First-principles data

Within r²SCAN, Pb incorporated on the Si sublattice (Pb(Si)) in 4H-silicon carbide (at the 2b Wyckoff position with 4 C nearest neighbours, average distance 1.89 Å) is found to have a shortest Pb–C separation, defect charge 0 of 2.14 angstrom and a Pb off-site displacement, q = 0 of 0.01 angstrom.